NbMoPt4 (Pmmm) / PBEsol+DMFT / maximum dynamically screened moment of a d shell in the paramagnetic state 0.134 μB / largest instantaneous d-shell moment m_inst 1.791 μB / quasiparticle mass enhancement 1.077
intermetallic TaNb2MoW12 (Fmmm) / PBEsol+DMFT / maximum dynamically screened moment of a d shell in the paramagnetic state 0.064 μB / largest instantaneous d-shell moment m_inst 1.720 μB / quasiparticle mass enhancement 1.015
NiZrGeAs (P4/nmm) / PBEsol+DMFT / maximum dynamically screened moment of a d shell in the paramagnetic state 0.136 μB / largest instantaneous d-shell moment m_inst 0.979 μB
Zr2MoSi6 (C222) / PBEsol+DMFT / maximum dynamically screened moment of a d shell in the paramagnetic state 0.000 μB / largest instantaneous d-shell moment m_inst 1.728 μB / quasiparticle mass enhancement 1.028
magnesium cobalt phosphide (MgCo6P4) (P-6m2), C-on-P substitution (C_P) (9-fold site), sublattice concentration 1/12 / PBEsol+DMFT / maximum dynamically screened moment of a d shell in the paramagnetic state 0.156 μB / largest instantaneous d-shell moment m_inst 1.386 μB
Fe1 O4 Se1 (Pmn21) / PBEsol+DMFT (remark: not the ground state) / maximum dynamically screened moment of a d shell in the paramagnetic state 3.861 μB / largest instantaneous d-shell moment m_inst 3.881 μB
YCrPt6 (P4/mmm), neutral Pt vacancy (next to 8 Pt and 4 Y), 32-atom cell / PBEsol+DMFT / maximum dynamically screened moment of a d shell in the paramagnetic state 3.826 μB / largest instantaneous d-shell moment m_inst 4.005 μB
InNbO4 (P2/c) / PBEsol+DMFT / maximum dynamically screened moment of a d shell in the paramagnetic state 0.000 μB / largest instantaneous d-shell moment m_inst 1.355 μB